Calculated properties

HfAg in No. 11 by HSE06 hybrid DFT → formation energy 0.1 eV per atom